- tetragonal Mg<sub>24</sub>Zn<sub>4</sub>CrV<sub>3</sub>O<sub>32</sub> [P4/mmm]: r2SCAN+U shear modulus 111 GPa, Young's modulus 273 GPa
- monoclinic Hg<sub>2</sub>Cd<sub>2</sub>TeSe<sub>3</sub> [C2], temperature: 300: r2SCAN+rVV10 lattice thermal conductivity in its best direction at 300 K by the Boltzmann equation in r2SCAN 0.47 W/(m K), mean lattice thermal conductivity with one isotope of each element at 300 K by the Boltzmann equation in r2SCAN 0.46 W/(m K), share of the heat-carrying phonons' scattering that is by four-phonon collisions at 300 K by the Boltzmann equation in r2SCAN 38.3 %, free path beyond which half of the heat is carried at 300 K by the Boltzmann equation in r2SCAN 4.7 nm, lattice thermal conductivity along a at 300 K by the Boltzmann equation in r2SCAN 0.45 W/(m K), lattice thermal conductivity along b at 300 K by the Boltzmann equation in r2SCAN 0.47 W/(m K)
- orthorhombic Rb<sub>3</sub>Al<sub>3</sub>TiO<sub>8</sub> [Pnma]: r2SCAN+rVV10 volume 17 Å³ per atom
- monoclinic NbMo<sub>3</sub>Co<sub>4</sub>Si<sub>4</sub> [Cm]: r²SCAN density 8.27 g/cm³, energy above competing phases 20 meV/atom, cohesive energy 5.55 eV/atom, states at Fermi level 0.59 per eV per atom
- rhombohedral Pd<sub>4</sub>PtCu<sub>4</sub>Zn (11-20) [R3m]: r²SCAN (remark: on (11−20), next to Pd) barrier to splitting adsorbed H2 in r2SCAN 0.16 eV, transition-state energy for splitting H2 in r2SCAN -0.18 eV
- monoclinic Lu<sub>2</sub>MgSiO<sub>6</sub> [P2<sub>1</sub>/c]: r²SCAN density 8.22 g/cm³, energy above competing phases 65 meV/atom, cohesive energy 6.63 eV/atom
- orthorhombic Be<sub>3</sub>WN<sub>4</sub> [Pmn2<sub>1</sub>], vanadium-on-Be substitution: the study of a defect (r2SCAN, against HSE06's band edges) defect's formation energy in mid-gap, under the growth that favours it 1.50 eV
- monoclinic Ac<sub>4</sub>Cu<sub>2</sub>Te<sub>3</sub> [C2/m]: r²SCAN formation energy -1.2 eV per atom
- rhombohedral NaHoO<sub>2</sub> [R-3m]: HSE06 (remark: 4f levels left out) calculated band gap 5.9 eV
- trigonal Ca<sub>9</sub>Y<sub>2</sub>O<sub>12</sub> [P-3m1]: HSE06 volume 14 Å³ per atom
- Li2Ba2AgAsTe2 [No. 186], neutral tellurium-site vacancy (VTe): r2SCAN+rVV10 change of the net moment by a vacancy 0.96 μB
- TaRe4C3 [P-6m2]: r²SCAN shear modulus 241 GPa, Young's modulus 599 GPa
- triclinic Mg<sub>4</sub>InV<sub>3</sub>P<sub>16</sub>O<sub>48</sub> (11-1) [P-1]: r2SCAN+U (remark: perhaps lowered by a distortion) surface energy 1.1 J/m²
- TiRu2OsAl2 [Cmmm], (100) surface: r²SCAN (remark: on (100), next to Al and Ru) barrier to splitting adsorbed N2 in r2SCAN 2.17 eV, barrier to splitting gaseous N2 in r2SCAN 1.31 eV, transition-state energy for splitting N2 in r2SCAN 1.310 eV
- trigonal KNaBaBi<sub>3</sub>ReO<sub>13</sub> [P-3]: HSE06 calculated least direct gap 2.74 eV, calculated band gap with spin-orbit coupling 2.73 eV
- CaY7Bi8 [Fm-3m], (100) surface, slab: large: r²SCAN adsorption energy of H by r2SCAN 0.32 eV, adsorption energy of CO by r2SCAN -0.69 eV, adsorption energy of H less that of CO by r2SCAN 1.01 eV